Computed values

formula; system; theory; remark; result
the reaction Mo((CH3)3CN)* → Mo* + (CH3)3CN* on Mo(110); -; harmonic transition-state theory on rev-vdW-DF2; "this method missed its lab check on barriers; a bond is so stretched that an adsorbate may be little more than its pieces; a ligand is bound by another atom than usual; the saddle has no imaginary mode on a rigid slab; the barrier may be far too high, as the path may not begin at the reactant's lowest pose"; "log10(kf/s⁻¹) at 200 °C 6.5; log10(kf/s⁻¹) at 300 °C 7.6; log10(kf/s⁻¹) at 400 °C 8.4"
reaction Ir(acac)3* + H* → Ir(acac)2* + Hacac* on Ir(111); Hacac: acetylacetone (enol), acac: acetylacetonate; r2SCAN+rVV10//rev-vdW-DF2; "the same calculation in rev-vdW-DF2 missed its lab check; the barrier may be far too high, as the path may not begin at the reactant's lowest pose; only an estimate, as no saddle converged"; energy barrier measured from the isolated adsorbed reactants 1.44 eV
gas-phase dissociative electron attachment e⁻ + SiCpH2 → SiH2 + Cp⁻; -; CCSD(T)//ωB97X-D3(BJ); not checked against measurements; thermodynamic threshold energy at 0 K 0.23 eV
F occupying the oxygen site in amorphous 3:1:1 In-Ga-Zn oxide; q = +1, fluoride, d(F–In) = 2.20 Å, 2.26 Å, 2.47 Å; DFT-r2SCAN; a learned potential made the glass; "highest harmonic wavenumber of the defect with the host atoms frozen 355 1/cm; Bader charge on that F atom -0.81 e"